Calculated properties

LaAs5 [P2_1/m, No. 11], phosphorus replacing arsenic (PAs) (5-fold site), 1/30 substitution
functional: DFT (PBEsol)
substitutional energy: 0.03 eV

Ca2Y3S6 [C2/m, No. 12], nitrogen replacing sulfur (NS) (site 2 of 2), 1/18 substitution
functional: r2SCAN meta-GGA
substitutional energy: 1.63 eV

ZnSnPSb [I2_12_12_1, No. 24], carbon replacing phosphorus (CP), 1/8 substitution
functional: optPBE-vdW
substitutional energy: 2.74 eV

TiPt7 [C2/m, No. 12], niobium replacing titanium (NbTi), 1/4 substitution
functional: r2SCAN meta-GGA
substitutional energy: 0.88 eV

Al4PAsSb2 [Amm2, No. 38], silicon replacing phosphorus (SiP), 1/4 substitution
functional: HSE06 hybrid DFT
remark: doubtful: it includes the strain energy of another functional's geometry
substitutional energy: 2.31 eV

Ag2Cu [P3m1, No. 156], cadmium replacing silver (CdAg) (site 3 of 6), 1/24 substitution
functional: HSE06 hybrid DFT
substitutional energy: -0.25 eV

ZrCuGa [F-43m], Sc substituting for Zr, 1 in 8
functional: HSE06 hybrid DFT
substitutional energy: 0.33 eV

Ag3Cu2InSn2 [Pm, No. 6], cadmium replacing silver (CdAg) (next to 2 Ag, 4 Cu, 2 In and 3 Sn), 1/12 substitution
functional: r2SCAN meta-GGA
substitutional energy: 0.09 eV

ordered Mg0.5Cd0.5S [P3m1, No. 156], silver replacing cadmium (AgCd) (site 2 of 3), 1/9 substitution
functional: DFT (PBEsol)
substitutional energy: 2.00 eV

ZrP2O7 [Pnnm, No. 58], silicon replacing phosphorus (SiP), 1/8 substitution
functional: MACE-MPA-0 (machine-learned potential)
substitutional energy: -0.17 eV

Co4Pd3Ni3 [Cm], Cu substituting for Ni (next to 5 Co, 4 Ni and 3 Pd), 1 in 9
functional: r2SCAN meta-GGA
substitutional energy: 0.11 eV

SrHfO3 [Cmcm, No. 63], magnesium replacing strontium (MgSr) (4-fold site), 1/8 substitution
functional: r2SCAN+D3(BJ)
substitutional energy: 2.25 eV